r2SCAN and PBEsol+U predicts that Cr4SiSe8 (space group F-43m) has a k²_max (thickness-shear mode) of 0.3 %, a thin-film piezo coefficient e31f (max.) of 0.13 C m⁻² and an energy harvesting figure of merit in the optimum orientation of 0.12 GPa.
r2SCAN+rVV10 and r2SCAN predicts that ZrS2 (space group P63mc) has a k²_max (thickness-shear mode) of 0.2 %, a thin-film piezo coefficient e31f (max.) of 0.08 C m⁻² and an energy harvesting figure of merit in the optimum orientation of 0.05 GPa.
DFT (r2SCAN) predicts that BiMg2RhO6 (space group R3) has a k²_max (thickness-shear mode) of 0.3 %, a thin-film piezo coefficient e31f (max.) of 0.34 C m⁻² and an energy harvesting figure of merit in the optimum orientation of 0.74 GPa.
r2SCAN+rVV10 and r2SCAN gives Ag2CdSiSe3S (space group Cm) a k²_max (thickness-shear mode) of 5.3 %, a thin-film piezo coefficient e31f (max.) of 0.39 C m⁻² and an energy harvesting figure of merit in the optimum orientation of 1.7 GPa.